When a C atom (in C11H18OTi; bonded to 3 H and O) of the adsorbed product of the step O-H* + O-Ti(C5Me5)(OMe)2* → (O)2Ti(C5Me5)(OMe)* + MeOH (earlier: Ti(C5Me5)(OMe)3 binds at O-H and loses OMe as MeOH) on hydroxylated anatase TiO2(001), with 4.7 terminal OH per nm² (coverage 0.78 per nm²) is calculated with PBEsol ΔSCF on r²SCAN+rVV10 geometries (remark: its lab check passed, but had no case like this; the real surface's full reconstruction is left out; the product may have lower forms), the binding energy Eb of the carbon 1s level with respect to the vacuum level of the surface without adsorbates (calibrated to one measured line) is 291.71 eV. When a C atom (bonded to 3 H and C; C-C 1.53 Å) of intact adsorbed Ru(EtCp)2 on pristine β-Si₃N₄(0001) (coverage 0.67 per nm²) is calculated with r²SCAN ΔSCF on r²SCAN+rVV10 geometries (remark: its lab check passed, but had no case like this; the surface is metastable, as it has a lower form; partly dissociated, with a bond stretched by over 18%), the binding energy Eb of the carbon 1s level with respect to the vacuum level of the surface without adsorbates (calibrated to one measured line) is 290.49 eV. We ran HSE06 ΔSCF on r²SCAN+rVV10 geometries on a surface C atom (bonded to 3 H, and to C of the adsorbate; 2.0 Å above the adsorbate-free surface's top heavy atom) beside reacted NiCp2 (turned into C11H13Ni (with CH3 from the slab, on Si)) on α-cristobalite SiO₂(101) surface with 2.4 OSi(CH3)3 and 2.4 OH groups per nm² (coverage 0.61 per nm²) (remark: its lab check passed, but had no case like this; one of several forms of this termination; other products may be lower) and found that its binding energy Eb of the carbon 1s level with respect to the vacuum level of the surface without adsorbates (calibrated to one measured line) is 289.46 eV. We ran HSE06 ΔSCF on r²SCAN+rVV10 geometries on a C atom (in C3H7AlO; bonded to H, O and 2 C) of the adsorbed product of the step O-H* + O-AlMe(OiPr)* → (O)2Al(OiPr)* + CH4 (earlier: AlMe2(OiPr) monomer binds at O-H and loses Me as CH4) on hydroxylated h-La₂O₃(0001) with 10.0 OH nm⁻² (coverage 0.83 per nm²) (remark: its lab check passed, but had no case like this; one of several forms of this termination; the surface is metastable, as it has a lower form; the product may have lower forms; a little less sure, as it converged slowly) and found that its binding energy Eb of the carbon 1s level with respect to the vacuum level of the surface without adsorbates (calibrated to one measured line) is 290.61 eV. When a C atom (in C8H17Cu2N2; bonded to 2 N and C) of the adsorbed product of the step O-H* + [Cu(iPr-amd)]2 → O-Cu2(iPr-amd)* + HiPr-amd (iPr-amd = N,N'-diisopropylacetamidinato) on hydroxyl-terminated α-Al₂O₃(0001) at a bridging OH coverage of 15.3 nm⁻² (coverage 0.73 per nm²) is calculated with r²SCAN ΔSCF on r²SCAN+rVV10 geometries (remark: its lab check passed, but had no case like this; the product may have lower forms; less sure, as electrons probably drifted into a level that the hole pulls down), the binding energy Eb of the carbon 1s level with respect to the vacuum level of the surface without adsorbates (calibrated to one measured line) is 290.64 eV. When a C atom (in C4H12HfN2; bonded to 3 H and N; one of 4 alike) of the adsorbed product of the step Hf(NMe2)3* → Hf(NMe2)2* + NMe2* (earlier: Hf(NMe2)4 dissociates at its bond to NMe2) on clean m-HfO₂(-111) (coverage 0.76 per nm²) is calculated with r²SCAN ΔSCF on r²SCAN+rVV10 geometries (remark: its lab check passed, but had no case like this; the product may have lower forms), the binding energy Eb of the carbon 1s level with respect to the vacuum level of the surface without adsorbates (calibrated to one measured line) is 290.30 eV. We ran r²SCAN ΔSCF on r²SCAN+rVV10 geometries on a C atom (bonded to H and 2 C; one of 5 alike) of intact adsorbed benzaldehyde on hydroxylated (-111) surface of monoclinic ZrO₂ with 4.5 bridging OH groups per nm² (coverage 0.75 per nm²) (remark: its lab check passed, but had no case like this; a bond of the surface opens) and found that its binding energy Eb of the carbon 1s level with respect to the vacuum level of the surface without adsorbates (calibrated to one measured line) is 289.53 eV. When a C atom (in C4H12O4Ti; bonded to 3 H and O; C-O 1.40 Å; one of 3 alike) of reacted Ti(OMe)4 (turned into C4H13O5Ti (with OH from the slab, on Si)) on dimerized Si(100) (2×1) fully covered by OH/H pairs, one per dimer, with the OH groups in line along one side of the row (coverage 0.85 per nm²) is calculated with r²SCAN ΔSCF on r²SCAN+rVV10 geometries (remark: its lab check passed, but had no case like this; the surface is metastable, as it has a lower form; other products may be lower), the binding energy Eb of the carbon 1s level with respect to the vacuum level of the surface without adsorbates (calibrated to one measured line) is 291.33 eV. We ran HSE06 ΔSCF on r²SCAN+rVV10 geometries on a C atom (in C2H6N; bonded to 3 H and N; C-N 1.46 Å) of the adsorbed product of the step Ti(NMe2)4 → Ti(NMe2)3* + NMe2* on clean AlN(10-10) (coverage 1.08 per nm²) (remark: its lab check passed, but had no case like this; the product may have lower forms) and found that its binding energy Eb of the carbon 1s level with respect to the vacuum level of the surface without adsorbates (calibrated to one measured line) is 289.90 eV. When a C atom (bonded to H and 2 C, and to Si of the surface) of intact adsorbed CoCp2 on clean NiSi(010) surface (indexed in Pnma with b as the shortest axis) (coverage 0.89 per nm²) is calculated with r²SCAN ΔSCF on r²SCAN+rVV10 geometries (remark: its lab check passed, but had no case like this; the thin slab distorts; the surface is metastable, as it has a lower form; partly dissociated, with a bond stretched by over 18%; a bond of the surface opens), the C 1s binding energy (referenced to the Fermi level, calibrated to one measured line) is 284.30 eV. When a C atom (bonded to 3 H and N; one of 4 alike) of intact adsorbed W(NtBu)2(NMe2)2 on bare MgO(100) (coverage 0.57 per nm²) is calculated with HSE06 ΔSCF on r²SCAN+rVV10 geometries (remark: its lab check passed, but had no case like this), the binding energy Eb of the carbon 1s level with respect to the vacuum level of the surface without adsorbates (calibrated to one measured line) is 289.79 eV. When a C atom (in C9H15Pt; bonded to 3 H and Pt; 5.1 Å above the adsorbate-free surface's top heavy atom) of the adsorbed product of the step Pt(MeCp)Me3 → C9H15Pt* + H* (Pt(MeCp)Me3 dissociates at a C-H bond of the ring's methyl) on O-covered Pt(111) (0.25 ML, fcc sites, 2×2) (coverage 0.94 per nm²) is calculated with r²SCAN ΔSCF on r²SCAN+rVV10 geometries (remark: its lab check passed, but had no case like this; the program warned about the relaxation's electronic state; the product may have lower forms; a charge-transfer final state, so the main line may lie higher), the C 1s binding energy (referenced to the Fermi level, calibrated to one measured line) is 283.84 eV. We ran HSE06 ΔSCF on r²SCAN+rVV10 geometries on a C atom (in CHO2; bonded to H and 2 O) of reacted HCOOH (split into CHO2 (on Y) and H (on O)) on adsorbate-free Y₂O₃(111) in the bixbyite structure (coverage 0.52 per nm²) (remark: its lab check passed, but had no case like this; other products may be lower; less sure, as electrons probably drifted into a level that the hole pulls down) and found that its binding energy Eb of the carbon 1s level with respect to the vacuum level of the surface without adsorbates (calibrated to one measured line) is 293.90 eV. We ran PBEsol ΔSCF on r²SCAN+rVV10 geometries on a C atom (in C8H19N2Ta; bonded to 3 H and C; one of 5 alike) of the adsorbed product of the step O-H* + O-Ta(NtBu)(NEt2)2* → (O)2Ta(NtBu)(NEt2)* + HNEt2 (earlier: Ta(NtBu)(NEt2)3 binds at O-H and loses NEt2 as HNEt2) on OH-terminated amorphous Ta₂O₅ (4.7 OH nm⁻²) (coverage 0.79 per nm²) (remark: its lab check passed, but had no case like this; one small patch, and a learned potential made the glass; the surface is metastable, as it has a lower form; the product may have lower forms) and found that its binding energy Eb of the carbon 1s level with respect to the vacuum level of the surface without adsorbates (calibrated to one measured line) is 289.11 eV. We ran PBEsol ΔSCF on r²SCAN+rVV10 geometries on a C atom (bonded to 3 H and Pt; C-Pt 2.06 Å; one of 2 alike) of intact adsorbed Pt(MeCp)Me3 on clean GaAs(110) (coverage 0.74 per nm²) (remark: its lab check passed, but had no case like this; partly dissociated, with a bond stretched by over 18%; a charge-transfer final state, so the main line may lie higher) and found that its binding energy Eb of the carbon 1s level with respect to the vacuum level of the surface without adsorbates (calibrated to one measured line) is 288.47 eV. When a C atom (in C2H6FSi; bonded to 3 H and Si, and to Mo of the surface) of reacted SiMe3F (split into C2H6FSi (on Mo) and CH3 (on Mo)) on bare Mo(110) surface (coverage 0.89 per nm²) is calculated with r²SCAN ΔSCF on r²SCAN+rVV10 geometries (remark: its lab check passed, but had no case like this; other products may be lower), the C 1s binding energy (referenced to the Fermi level, calibrated to one measured line) is 283.99 eV. We ran PBEsol ΔSCF on r²SCAN+rVV10 geometries on a C atom (in C6H18N3Ti; bonded to 3 H and N; 5.1 Å above the adsorbate-free surface's top heavy atom; one of 5 alike) of reacted TiCp(NMe2)3 (split into C6H18N3Ti (on Si and Ti) and C5H5 (on Ti)) on pristine C54 TiSi₂(001) (coverage 0.64 per nm²) (remark: its lab check passed, but had no case like this; the thin slab distorts; the surface is metastable, as it has a lower form; other products may be lower; the hole is probably overscreened in this small cell; a charge-transfer final state, so the main line may lie higher) and found that its C 1s binding energy (referenced to the Fermi level, calibrated to one measured line) is 285.97 eV. When a C atom (in C5H7O2; bonded to O and 2 C; one of 2 alike) of reacted acetylacetone (enol) (split into C5H7O2 (on Sn) and H (on O)) on clean rutile SnO₂(110) (coverage 0.78 per nm²) is calculated with HSE06 ΔSCF on r²SCAN+rVV10 geometries (remark: its lab check passed, but had no case like this; other products may be lower; less sure, as electrons probably drifted into a level that the hole pulls down), the binding energy Eb of the carbon 1s level with respect to the vacuum level of the surface without adsorbates (calibrated to one measured line) is 293.19 eV. When a C atom (in C6H14N; bonded to H, N and 2 C; one of 2 alike) of the adsorbed product of the step SiH3(NiPr2) → SiH3* + NiPr2* on bare Al(111) surface (coverage 0.91 per nm²) is calculated with PBEsol ΔSCF on r²SCAN+rVV10 geometries (remark: its lab check passed, but had no case like this; the product may have lower forms), the C 1s binding energy (referenced to the Fermi level, calibrated to one measured line) is 285.58 eV. We ran r²SCAN ΔSCF on r²SCAN+rVV10 geometries on a C atom (bonded to 2 H, C and Zn) of intact adsorbed ZnEt2 on hydroxylated wurtzite ZnO(0001), with 5.6 bridging OH per nm² (coverage 0.92 per nm²) (remark: its lab check passed, but had no case like this; the slab has an unscreened polarization field; the slab's own field lowers the top's lines by roughly 0.2 eV against the substrate's; at best metastable, as a reacted form is lower; a bond of the surface opens) and found that its binding energy Eb of the carbon 1s level with respect to the vacuum level of the surface without adsorbates (calibrated to one measured line) is 287.21 eV. When a C atom (bonded to H, 2 C and Ru; one of 5 alike) of intact adsorbed RuCpEt(CO)2 on bare Cu(111) surface (coverage 1.14 per nm²) is calculated with PBEsol ΔSCF on r²SCAN+rVV10 geometries (remark: its lab check passed, but had no case like this; a charge-transfer final state, so the main line may lie higher), the C 1s binding energy (referenced to the Fermi level, calibrated to one measured line) is 285.31 eV. When a C atom (in C6H16NSi; bonded to 3 H and C; one of 4 alike) of reacted SiH3(NiPr2) (split into C6H16ClNSi (with Cl from the slab, with no bond to the surface) and H (on Ge)) on Si₀.₅Ge₀.₅(100)-(2×1):Cl with one Cl per dimer atom (coverage 0.82 per nm²) is calculated with r²SCAN ΔSCF on r²SCAN+rVV10 geometries (remark: its lab check passed, but had no case like this; one random arrangement of the alloy; other products may be lower), the binding energy Eb of the carbon 1s level with respect to the vacuum level of the surface without adsorbates (calibrated to one measured line) is 289.62 eV. We ran PBEsol ΔSCF on r²SCAN+rVV10 geometries on a C atom (bonded to 2 H, O and C; one of 3 alike) of intact adsorbed (3-aminopropyl)triethoxysilane on bare Ru(0001) surface (coverage 0.63 per nm²) (remark: its lab check passed, but had no case like this) and found that its C 1s binding energy (referenced to the Fermi level, calibrated to one measured line) is 286.47 eV. We ran r²SCAN ΔSCF on r²SCAN+rVV10 geometries on a C atom (in C5H7O2, which has no bond to the surface; bonded to H and 2 C) of reacted acetylacetone (enol) (split into C5H7O2 (with no bond to the surface) and H (on N)) on (NH₂ + H)/GaN(10-10) (one Ga-NH₂ bond per top Ga, one N-H bond per top N) (coverage 1.01 per nm²) (remark: its lab check passed, but had no case like this; other products may be lower) and found that its binding energy Eb of the carbon 1s level with respect to the vacuum level of the surface without adsorbates (calibrated to one measured line) is 288.05 eV.